First-principles data

Calculations on a Rh-for-Hf substitution (Rh<sub>Hf</sub>) in monoclinic hafnium oxide (charge 0, spin 1/2, about C1 symmetry, nucleus: O with 3 Hf at 2.08 to 2.13 Å, 2.67 Å from the atom with the most spin) with r2SCAN on HSE06 geometries (remark: in a test radical the isotropic part was over 25% off the all-electron value) yield an a<sub>iso</sub>(¹⁷O) of -22.8 MHz and a ¹⁷O dipolar hyperfine coupling T (A∥ = a<sub>iso</sub> + 2T) of -12.2 MHz.
With hybrid DFT (HSE06), we obtain for Ga on Al's site next to a vacancy of Al in α-Al2O3 (space group R-3c) (charge -1, spin 1, about C1 symmetry, nucleus: O with 3 Al at 1.87 to 1.99 Å, 7.0 Å from the atom with the most spin) an a<sub>iso</sub>(¹⁷O) of -26.5 MHz, a ¹⁷O dipolar hyperfine coupling T (A∥ = a<sub>iso</sub> + 2T) of -61.9 MHz, an eQV_zz/h at the ¹⁷O nucleus of -13.1 MHz, a η<sub>EFG</sub> of 0.23, a ∫(ρ↑ − ρ↓) dV over the atom's Voronoi cell of 0.799 electrons and a local s-channel spin population (PAW-sphere projection) of 0.012 electrons.